At the harmonic transition-state theory on RPBE//rev-vdW-DF2 level, the reaction O2* → 2 O* on Ru(0001) precovered with 2.0 tmm per nm² (1.02 nm² cell, tmm: trimethylenemethane) (remark: any barrier to entering the layer is left out; no saddle, as the path falls straight to the products) shows a log10 of the reaction probability per collision from the gas (300 °C, if the layer doesn't block it) of 0.0.
At the DD-RSH-CAM level, a chromium substitutional on beryllium in wurtzite BeO (space group P6₃mc) (remark: this charge state isn't settled) shows a distance from the Cr atom to its nearest neighbour, O (charge -4) of 1.95 Å and a displacement of the Cr atom from the lattice site (charge -4) of 0.09 Å.
According to HSE06 on r2SCAN geometries, an O atom (bonded to 4 In; 3.34 Å from the defect) at an O vacancy holding one H (charge +1; as H on metal; the missing O was bonded to 2 In and 1 Ga; nearest metals In at 1.9 Å, In at 2.1 Å, Ga at 2.6 Å, Ga at 3.1 Å and Ga at 3.3 Å) in amorphous InGaO_x (In/Ga = 2/1) (remark: such values missed their lab check; a learned potential made the glass) has a quadrupole coupling C_Q of ¹⁷O of -2.18 MHz.
At the ωB97X-D3(BJ) level, gaseous SnH2(OH)2 (name: dihydridodihydroxotin) shows a Sn-H distance (center to ligand) of 1.694 Å, a Sn-O distance (center to ligand) of 1.961 Å, a H-Sn-H angle of 119 degrees, a smallest H-Sn-O angle of 104 degrees, a largest H-Sn-O angle of 112 degrees and a O-Sn-O angle of 107 degrees.
According to PBEsol on r2SCAN geometries, shear displacement of 1/2[11̄0] across the (111) slip plane in Si (space group Fd3̄m) (on the shuffle plane, hole density nh = 2×10²⁰ /cm³ (free carriers)) (remark: not checked against measurements) has a unstable stacking fault energy (also relaxed sideways) of 1385 mJ/m².
According to DD-r2SCAN, an osmium substitutional on hafnium in m-HfO₂ (total magnetic moment 1 μB for q = -1 and 0 μB for q = -2) (remark: the host also self-traps holes; such values missed their lab check) has a vertical emission energy if radiative (hole capture at charge -2) of 3.96 eV and a vertical photoionization energy (hole release from charge -1) of 6.16 eV.
At the transition-state theory on rev-vdW-DF2//r2SCAN+rVV10 level, the reaction O-[C6H15Si]* + Hf(NMe2)4 → O-Hf(NMe2)3* + [C6H15Si]NMe2 (Hf(NMe2)4 = tetrakis(dimethylamido)hafnium) at a full inhibitor layer of butyl(dimethylamino)dimethylsilane (bound by SiMe2(nBu)(NMe2) + H* → SiC6H15* + C2H7N; 2.1 per nm²), less one molecule per cell, on amorphous SiO2 with 4.1 OH per nm² (1.45 nm² cell, gas at 10 Pa) (remark: not checked against measurements; an unconfirmed saddle; one patch of a glass that a learned potential made; the slab has a lower form; with estimated vibrations) shows a log10 of the net rate per site in s⁻¹, ignoring competing reactions (150 °C) of -19.7, a log10 of the net rate per site in s⁻¹, ignoring competing reactions (250 °C) of -17.0 and a log10 of the net rate per site in s⁻¹, ignoring competing reactions (350 °C) of -15.1.
At the ωB97M-V//ωB97X-D3(BJ) level, the gas-phase ion-pair formation e⁻ + SbMe3 → SbMe2⁺ + CH3⁻ + e⁻ (remark: not checked against measurements) shows a thermochemical threshold energy at 0 K of 9.93 eV.